Computed values

| crystal | symmetry | case | functional | remark | result |
|---|---|---|---|---|---|
| the reaction Ru(CH2CHCH2)2(cod)* → Ru(CH2CHCH2)(CH2CHCH)(cod)* + H* on Ru(0001) precovered with 7.5 NH per nm² | - | 1.59 nm² cell, cod: 1,5-cyclooctadiene | RPBE//rev-vdW-DF2 | the layer has a lower arrangement that the search missed; any barrier to entering the layer is left out | apparent activation energy relative to the gas-phase reactant 1.65 eV |
| 4H-CSi | - | Au substitutional on Si (AuSi), 4H polytype, charge 0, spin 3/2, on the hexagonal site of Si, about C3v symmetry | r2SCAN on HSE06 geometries | - | combined contribution of all gold atoms to the net spin magnetisation 0.61 electrons; combined contribution of all carbon atoms to the net spin magnetisation 2.15 electrons; combined contribution of all silicon atoms to the net spin magnetisation 0.24 electrons |
| the aqueous oxidation of the In-As bond of In(OH)2(H2O)-AsH2 (a cluster model of InAs) by H2O2 | - | 4 further explicit waters, etchant at 1 mol/L, multistep oxidation | ωB97M-V/SMD//B3LYP-D4 | this method missed its lab check; includes the metal's uptake of water; the metal may hold too few waters | ΔG$_{RC}$ relative to isolated reactants (T = 25 °C) -20.8 kJ mol⁻¹; ΔG(INT1) relative to the separated reactants, bond intact and no new ligand but water on the metal after oxidant cleavage, 25 °C -247.7 kJ mol⁻¹; Gibbs free energy change from the isolated reactants to the second transition state (involving 2 H transfers) at 25 °C -236.0 kJ mol⁻¹; second-intermediate Gibbs free energy relative to the reactant asymptote, with the bond whole and no new group other than water on the metal after the oxidant has split, 25 °C -271.1 kJ mol⁻¹; relative Gibbs energy of the post-reaction complex (25 °C, separated reactants as zero) -281.9 kJ mol⁻¹ |
| OH-terminated α-cristobalite SiO$_2$(101) with 4.9 single Si-OH groups per nm² | - | band of the bend of CH bonded to two C and Ir (mixed with the C-C stretch of CH bonded to two C and Ir; scissor of CH2 bonded to two C; the highest in wavenumber of 8 such; one mode per cell) at the reacting site after the step O-H* + Ir(EtCp)(cod) → O-Ir(cod)* + EtCpH (cod = 1,5-cyclooctadiene), 1.6 nm² cell | rev-vdW-DF2 | such values missed their lab check in r2SCAN+rVV10; the product may have lower forms | harmonic vibrational frequency 1434 cm-1 |
| MgSe$_2$Zn | P-4m2 | Pd substitutional on Mg (PdMg), an ordered alloy, with the pure elements as reservoirs | hybrid DFT (HSE06) | a hybrid suits this metal reservoir poorly; not checked against measurements | E$_{form}$ (E$_F$ at midgap) 3.35 eV; equilibrium charge state for a mid-gap Fermi level 0.00 e; energy of formation for net charge +1 with the electron chemical potential at the VBM 2.74 eV; energy of formation for net charge 0 with the electron chemical potential at the VBM 3.35 eV; energy of formation for net charge -1 with the electron chemical potential at the VBM 4.95 eV |
| Mo$_3$Si | Pm-3n | Br in an interstitial position ($\mathrm{Br_{i}}$), most stable site, Br next to 1 Si and 3 Mo, host Si displaced off the lattice sites | DFT (r2SCAN) | - | Bader charge on Br -0.95 e; QTAIM atomic basin volume of Br 15.6 Å3 |
| corundum (Al$_2$O$_3$) | - | F–Zr defect pair (FO–ZrAl), charge +1, spin 1/2, about C1 symmetry, nucleus: Al with 5 O at 1.76 to 2.00 Å, 2.9 Å from the atom with the most spin | r2SCAN on HSE06 geometries | - | quadrupole coupling constant C$_Q$(²⁷Al) 5.07 MHz; local spin population from Voronoi analysis 0.038 electrons |
| NH$_2$/NH-terminated β-Si$_3$N$_4$(0001) (6.0 and 6.0 nm⁻², respectively) | - | reaction NH2* + H2O2 → OOH* + NH3 (surface group's replacement), 1.50 nm² cell | r2SCAN+rVV10 | not checked against measurements | adsorption energy E$_{ads}$ of the reactant (negative = exothermic) -0.72 eV; reaction energy with reactants and products at infinite separation -0.44 eV; energy of the separated products relative to the separated reactants for the best site identified -0.76 eV; energy change on going from infinitely separated reactants to surface-bound products, before any desorb -0.76 eV; desorption energy of the gaseous byproduct 0.32 eV |